Computed values

Crystal; Symmetry; System; Functional; Remark; Result; experimental value
MgSnN2; P-4m2, No. 115; -; PET-OMat-S (machine-learned potential); -; "c44 86.44 GPa; isotropic Poisson ratio (VRH) 0.276; v_L (polycrystal) 6.445 km/s; transverse sound velocity v_t of the polycrystalline aggregate 3.583 km/s; Θ_D (elastic) 489.3 K"; -
Ga2AlP2Sb; P3m1, No. 156; -; PET-OMAD-S (machine-learned potential); -; "c44 32.38 GPa; isotropic Poisson ratio (VRH) 0.275; Vickers hardness (empirical model) 5.421 GPa; v_L (polycrystal) 5.213 km/s; transverse sound velocity v_t of the polycrystalline aggregate 2.903 km/s; Θ_D (elastic) 339.7 K"; -
Pd; -; -; DFT (r2SCAN); -; c44 61.64 GPa; C44 = 71.7 GPa (single crystal, 300 K, adiabatic)
SnZn2SeTe2; P-3m1; -; PET-OMat-S (machine-learned potential); -; "c44 20.89 GPa; isotropic Poisson ratio (VRH) 0.327; v_L (polycrystal) 3.463 km/s; transverse sound velocity v_t of the polycrystalline aggregate 1.755 km/s; Θ_D (elastic) 200.3 K"; -
Ge4S4SeTe3; R3m, No. 160; -; PET-MAD-S 1.6 (machine-learned potential); -; "c44 13.70 GPa; isotropic Poisson ratio (VRH) 0.337; v_L (polycrystal) 3.151 km/s; transverse sound velocity v_t of the polycrystalline aggregate 1.562 km/s; Θ_D (elastic) 180.4 K"; -
Fe3TeO6; R3, No. 146; -; PET-OMat-S (machine-learned potential); -; "c44 45.38 GPa; isotropic Poisson ratio (VRH) 0.317; v_L (polycrystal) 5.803 km/s; transverse sound velocity v_t of the polycrystalline aggregate 3.007 km/s; Θ_D (elastic) 440.4 K"; -
TiFe2Co2Ni7; P-4m2, No. 115; -; MACE-MPA-0 (machine-learned potential); -; "c44 134.9 GPa; isotropic Poisson ratio (VRH) 0.285; v_L (polycrystal) 6.344 km/s; transverse sound velocity v_t of the polycrystalline aggregate 3.479 km/s; Θ_D (elastic) 512.8 K"; -
Sn3Si; P-4m2; -; PET-OMAD-S (machine-learned potential); -; "c44 24.96 GPa; isotropic Poisson ratio (VRH) 0.312; Vickers hardness (empirical model) 3.065 GPa; v_L (polycrystal) 3.777 km/s; transverse sound velocity v_t of the polycrystalline aggregate 1.975 km/s; Θ_D (elastic) 210.2 K"; -
Mg2GeSiO6; R3, No. 146; -; MACE-MPA-0 (machine-learned potential); -; "c44 85.21 GPa; isotropic Poisson ratio (VRH) 0.250; v_L (polycrystal) 8.613 km/s; transverse sound velocity v_t of the polycrystalline aggregate 4.976 km/s; Θ_D (elastic) 775.1 K"; -
InGaN2; P3m1, No. 156; -; MACE-MPA-0 (machine-learned potential); -; "c44 51.86 GPa; isotropic Poisson ratio (VRH) 0.275; Vickers hardness (empirical model) 9.368 GPa; v_L (polycrystal) 5.595 km/s; transverse sound velocity v_t of the polycrystalline aggregate 3.118 km/s; Θ_D (elastic) 430.7 K"; -
NbVC; P3m1; -; MACE-MPA-0 (machine-learned potential); -; "c44 44.11 GPa; isotropic Poisson ratio (VRH) 0.364; v_L (polycrystal) 6.824 km/s; transverse sound velocity v_t of the polycrystalline aggregate 3.156 km/s; Θ_D (elastic) 455.0 K"; -
ScGaN2; P4/mmm, No. 123; -; MACE-MPA-0 (machine-learned potential); -; "c44 120.2 GPa; isotropic Poisson ratio (VRH) 0.258; v_L (polycrystal) 7.875 km/s; transverse sound velocity v_t of the polycrystalline aggregate 4.500 km/s; Θ_D (elastic) 673.1 K"; -
Co2ZrSi6; I4/mmm; -; SevenNet-0 (machine-learned potential); -; c44 54.20 GPa; -
AgCuSnBi; P3m1, No. 156; -; MACE-MPA-0 (machine-learned potential); -; "c44 21.86 GPa; isotropic Poisson ratio (VRH) 0.360; v_L (polycrystal) 2.851 km/s; transverse sound velocity v_t of the polycrystalline aggregate 1.333 km/s; Θ_D (elastic) 156.8 K"; -
Ti2TaNi2Al11; P4mm, No. 99; -; EAM (force field); -; c44 39.35 GPa; -
Al5NP2As2; R3m, No. 160; -; MACE-MPA-0 (machine-learned potential); -; "c44 32.94 GPa; isotropic Poisson ratio (VRH) 0.388; Vickers hardness (empirical model) 3.314 GPa; v_L (polycrystal) 6.263 km/s; transverse sound velocity v_t of the polycrystalline aggregate 2.678 km/s; Θ_D (elastic) 334.4 K"; -
Hg6SSe5; P3m1, No. 156; -; Stillinger-Weber (force field); -; "c44 17.68 GPa; isotropic Poisson ratio (VRH) 0.338; v_L (polycrystal) 3.133 km/s; transverse sound velocity v_t of the polycrystalline aggregate 1.549 km/s; Θ_D (elastic) 171.3 K"; -
W3ZrGeSi7; I4mm, No. 107; -; PET-OMAD-S (machine-learned potential); -; c44 149.9 GPa; -
InGaNAs; P3m1, No. 156; -; PET-OMat-S (machine-learned potential); -; c44 22.38 GPa; -
MnGeN2; P3m1, No. 156; -; SevenNet-0 (machine-learned potential); not the ground state; "c44 34.92 GPa; isotropic Poisson ratio (VRH) 0.292; v_L (polycrystal) 5.201 km/s; transverse sound velocity v_t of the polycrystalline aggregate 2.819 km/s; Θ_D (elastic) 407.2 K"; -
CoNi2Cu; P3m1, No. 156; -; MACE-MPA-0 (machine-learned potential); -; "c44 56.94 GPa; isotropic Poisson ratio (VRH) 0.314; v_L (polycrystal) 5.576 km/s; transverse sound velocity v_t of the polycrystalline aggregate 2.901 km/s; Θ_D (elastic) 432.9 K"; -
BiSbSe3; R3m, No. 160; -; PET-OMAD-S+D3(BJ) (machine-learned potential); -; c44 42.75 GPa; -
Nd2ZnO4; I4/mmm, No. 139; -; SevenNet-0 (machine-learned potential); -; "c44 28.46 GPa; isotropic Poisson ratio (VRH) 0.328; v_L (polycrystal) 5.299 km/s; transverse sound velocity v_t of the polycrystalline aggregate 2.682 km/s; Θ_D (elastic) 369.6 K"; -
Mn3Co2O5; R-3m, No. 166; -; rigid-ion Morse (force field); -; "c44 81.32 GPa; isotropic Poisson ratio (VRH) 0.256; v_L (polycrystal) 6.533 km/s; transverse sound velocity v_t of the polycrystalline aggregate 3.743 km/s; Θ_D (elastic) 567.7 K"; -
SnPbSi6; R3m, No. 160; in the unit cell of SnGeSi6; MACE-MPA-0 (machine-learned potential); -; "c44 21.20 GPa; isotropic Poisson ratio (VRH) 0.325; v_L (polycrystal) 4.534 km/s; transverse sound velocity v_t of the polycrystalline aggregate 2.311 km/s; Θ_D (elastic) 273.4 K"; -
Y2Al5In; I4/mmm; -; MACE-MPA-0 (machine-learned potential); -; "c44 58.00 GPa; isotropic Poisson ratio (VRH) 0.203; v_L (polycrystal) 5.563 km/s; transverse sound velocity v_t of the polycrystalline aggregate 3.398 km/s; Θ_D (elastic) 409.2 K"; -
InAlN2; P-4m2; -; PET-MAD-S 1.6 (machine-learned potential); -; "c44 126.1 GPa; isotropic Poisson ratio (VRH) 0.279; Vickers hardness (empirical model) 13.57 GPa; v_L (polycrystal) 7.291 km/s; transverse sound velocity v_t of the polycrystalline aggregate 4.036 km/s; Θ_D (elastic) 572.7 K"; -
Zn6S3SeTe2; P3m1, No. 156; -; PET-OMat-S (machine-learned potential); -; c44 20.27 GPa; -
Ga4TeSeS2; P3m1, No. 156; -; MACE-MPA-0+D3(BJ) (machine-learned potential); -; "c44 13.72 GPa; isotropic Poisson ratio (VRH) 0.250"; -
Mo; -; -; DFT (PBEsol); -; c44 107.3 GPa; C44 = 109 GPa (bcc, single crystal)
RhNi2; P-3m1, No. 164; -; PET-OMat-S (machine-learned potential); -; "c44 96.63 GPa; isotropic Poisson ratio (VRH) 0.283; v_L (polycrystal) 5.930 km/s; transverse sound velocity v_t of the polycrystalline aggregate 3.263 km/s; Θ_D (elastic) 471.4 K"; -
Zn2SnSiO6; R3; -; MACE-MPA-0+D3(BJ) (machine-learned potential); -; "c44 14.52 GPa; isotropic Poisson ratio (VRH) 0.388"; -